First-principles data

ordered Y3Al0.5Ga0.5N [Fm-3m] (+4.5% shear strain between [110] and [001]) was studied in DFT-HSE06, where its calculated electronic band gap equals 0.00 eV.
rock-salt ZrN [Fm-3m] was studied in DFT-HSE06, where its calculated electronic band gap equals 0.00 eV. Experiment gives it a band gap of 0 eV (NaCl type, a metal, no gap).
ordered Mg0.6Zn0.4O [R-3m] (at 6 GPa) was studied in DFT-HSE06, where its calculated electronic band gap equals 4.97 eV.
Within mBEEF, V2Ir3In [P4/mmm] is found to have a calculated electronic band gap of 0.00 eV.
HfZn [P4/mmm] was studied in DFT-HSE06, where its calculated electronic band gap equals 0.00 eV.
AgGaGeS4 (AGGS) [I-4] was studied in DFT-HSE06, where its calculated electronic band gap equals 3.07 eV. Measurements on AgGaGeS4 (Fdd2) find a band gap of 2.83 eV.
Within DFT-HSE06, Tl3NbSe4 [I-43m] is found to have a calculated electronic band gap of 2.88 eV.
SiBiS3 [P-31m] was studied in LC-ωPBE, where its calculated electronic band gap equals 5.50 eV.